DFT results

| formula | case | functional | remark | highest H vibrational frequency in the harmonic approximation [cm-1] | net charge on H by Bader partitioning [e] |
|---|---|---|---|---|---|
| H_i in amorphous InGaZnO4 with a low mass density of 5.24 g/cm³ | charge -1, H coordinated by In at 1.83 Å and Zn at 2.01 Å, nearest-neighbour O of H at 2.55 Å | DFT-r2SCAN | a learned potential made the glass; this method's wavenumbers just missed their lab check | 1409 | -0.45 |
| an O vacancy holding one H in amorphous In-Ga oxide (In:Ga = 1:1) | charge +1, with H bonded to In at 1.76 Å, In at 1.99 Å, and 2.53 Å from the nearest O | DFT-r2SCAN | a learned potential made the glass; this method's wavenumbers just missed their lab check | 1748 | -0.40 |